First-principles data

1. SrPd2Zn (C2/m, #12): r²SCAN lattice constant a 9.838 Å, lattice constant b 5.680 Å, lattice constant c 8.883 Å
2. ordered SrAuP0.5As0.5 (P-6m2, #187): r²SCAN lattice constant a 4.421 Å, lattice constant c 8.504 Å, density 7.789 g/cm³, mean distance to the nearest neighbour 2.801 Å, shortest distance between two atoms 2.552 Å
3. SrNi2Si2N (I4/mmm), Ca substituting for Sr, 1 in 5: r²SCAN lattice constant a 3.798 Å, lattice constant c 11.87 Å, mean distance from the doped site to its 4 nearest neighbours 2.600 Å, change in volume per atom -1.149 %
4. tetragonal Cu3AsS4, Ag on the As site (Ag(As)), substituted fraction x = 1/4: r²SCAN lattice constant a 5.265 Å, lattice constant c 10.54 Å, mean distance from the doped site to its 4 nearest neighbours 2.419 Å, change in volume per atom 0.785 %
5. Ga2Al2P3Sb (Amm2): r²SCAN lattice constant a 3.986 Å, lattice constant b 7.985 Å, lattice constant c 11.26 Å
6. Fe5Co6Al (Immm, #71): GGA-PBEsol lattice constant a 3.968 Å, lattice constant b 5.612 Å, lattice constant c 11.91 Å, density 8.265 g/cm³, mean distance to the nearest neighbour 2.417 Å, shortest distance between two atoms 2.413 Å
7. BaMgIn3 (I4mm, #107): r²SCAN lattice constant a 4.848 Å, lattice constant c 12.58 Å
8. AlP (P42/mnm, #136): HSE lattice constant a 6.646 Å, lattice constant c 3.894 Å, density 2.238 g/cm³, mean distance to the nearest neighbour 2.355 Å, shortest distance between two atoms 2.355 Å [expt.: AlP (cubic, F-43m): density 2.4 g/cm³ (300 K)]
9. monoclinic InVO4 (C2/m, #12), Ge on the vanadium site (Ge(V)) (site 1 of 2), substituted fraction x = 1/4: HSE lattice constant a 10.32 Å, lattice constant b 9.439 Å, lattice constant c 7.041 Å, mean distance from the doped site to its 4 nearest neighbours 1.749 Å, change in volume per atom 0.320 %
10. Ga2AlNP2 (I-4m2, #119): r²SCAN lattice constant a 3.647 Å, lattice constant c 15.37 Å
11. hexagonal ZrP (P63/mmc, #194), Sc on the Zr site (Sc(Zr)), with 6.25% scandium: r²SCAN lattice constant a 3.708 Å, lattice constant c 12.57 Å, mean distance from the doped site to its 6 nearest neighbours 2.653 Å, change in volume per atom 0.106 %
12. HfCoNiSi3 (R3m, #160), Al on the Ni site (Al(Ni)), substituted fraction x = 1/4: r²SCAN lattice constant a 3.872 Å, lattice constant c 20.03 Å, mean distance from the doped site to its 7 nearest neighbours 2.596 Å, change in volume per atom 0.119 %
13. BaPdGa6 (P4/mmm): r²SCAN lattice constant a 4.468 Å, lattice constant c 8.093 Å
14. Rb2SeCl6 (Fm-3m, #225), W on the Se site (W(Se)), substituted fraction x = 1/4: r²SCAN lattice constant a 10.07 Å, mean distance from the doped site to its 6 nearest neighbours 2.387 Å, change in volume per atom -0.095 %
15. AgAlTe2 (I-42d, #122), Na on the Ag site (Na(Ag)), substituted fraction x = 1/8: HSE lattice constant a 6.441 Å, lattice constant c 12.04 Å, mean distance from the doped site to its 4 nearest neighbours 2.942 Å, change in volume per atom 1.273 %
16. SiSe2 (P21/c, #14), Ru on the Si site (Ru(Si)) (site 2 of 2), substituted fraction x = 1/8: r2SCAN+rVV10 lattice constant a 6.302 Å, lattice constant b 16.91 Å, lattice constant c 6.247 Å, mean distance from the doped site to its 4 nearest neighbours 2.377 Å, change in volume per atom 0.029 %
17. Sr6MgAg (I4/mmm, #139): r²SCAN lattice constant a 5.818 Å, lattice constant c 21.01 Å, density 3.072 g/cm³, mean distance to the nearest neighbour 3.667 Å, shortest distance between two atoms 3.517 Å
18. RuRhNiAl3 (P4mm, #99), Pb on the Al site (Pb(Al)) (next to 6 Al, 4 Ni and 4 Ru), with 8.33% lead: r²SCAN lattice constant a 3.014 Å, lattice constant c 8.710 Å, mean distance from the doped site to its 14 nearest neighbours 2.797 Å, change in volume per atom 3.201 %
19. Ga3Al2N2P3 (Cm, #8): HSE lattice constant a 11.95 Å, lattice constant b 3.559 Å, lattice constant c 8.741 Å, density 3.977 g/cm³, mean distance to the nearest neighbour 2.067 Å, β of the conventional cell 120.4 °
20. NbW3S7Se (P3m1, #156), Br on the S site (Br(S)) (site 6 of 7), substituted fraction x = 1/21: r2SCAN+D3(BJ) lattice constant a 3.229 Å, lattice constant c 24.63 Å, mean distance from the doped site to its 3 nearest neighbours 2.633 Å, change in volume per atom -0.066 %
21. TaPt (Pmma, #51): r²SCAN lattice constant a 13.90 Å, lattice constant b 2.804 Å, lattice constant c 4.972 Å
22. triclinic CuWO4, Ru on the Cu site (Ru(Cu)), substituted fraction x = 1/4: GGA-PBEsol (remark: not the ground state) lattice constant a 4.595 Å, lattice constant b 4.938 Å, lattice constant c 5.682 Å, mean distance from the doped site to its 4 nearest neighbours 1.975 Å, change in volume per atom -2.833 %
23. NbSiSb (P4/nmm, #129), Bi on the Sb site (Bi(Sb)), substituted fraction x = 1/8: r²SCAN lattice constant a 3.665 Å, lattice constant c 8.240 Å, mean distance from the doped site to its 9 nearest neighbours 3.070 Å, change in volume per atom 0.861 %
24. Y5Hf3N8 (R-3m, #166): r²SCAN lattice constant a 6.668 Å, lattice constant c 16.48 Å
25. NbIr2Cu (I4/mmm, #139): GGA-PBEsol lattice constant a 3.939 Å, lattice constant c 7.338 Å
26. TlSe-type In0.5Ga0.5Te (I4/mcm, #140), Cd on the In site (Cd(In)), substituted fraction x = 1/8: r²SCAN lattice constant a 8.470 Å, lattice constant c 6.798 Å, mean distance from the doped site to its 10 nearest neighbours 3.491 Å, change in volume per atom -1.544 %
27. BaPdI4O12 (P1, #1), Sn on the I site (Sn(I)) (site 3 of 4), with 8.33% tin: GGA-PBEsol lattice constant a 5.715 Å, lattice constant b 7.351 Å, lattice constant c 7.789 Å, mean distance from the doped site to its 3 nearest neighbours 2.008 Å, change in volume per atom -2.382 %
28. vacancy-ordered double perovskite Cs2TeBr6 (Fm-3m), Se substituting for Br, 1 in 24: r²SCAN lattice constant a 11.05 Å, mean distance from the doped site to its nearest neighbour 2.432 Å, change in volume per atom -0.586 %
29. MgH4O2I2 (C2/m, #12), S on the I site (S(I)), substituted fraction x = 1/6: HSE lattice constant a 10.13 Å, lattice constant b 8.877 Å, lattice constant c 4.198 Å, mean distance from the doped site to its 2 nearest neighbours 2.562 Å, change in volume per atom -2.752 %
30. Hf2V3Pt (R-3m, #166): r²SCAN lattice constant a 5.079 Å, lattice constant c 13.10 Å
31. SnS2 (R-3m, #166): rVV10 lattice constant a 3.743 Å, lattice constant c 52.55 Å [expt.: a = 3.64, c = 53 Å (rhombohedral R-3m)]
32. Pd2AuCu9 (P4/mmm, #123): r²SCAN lattice constant a 3.699 Å, lattice constant c 11.04 Å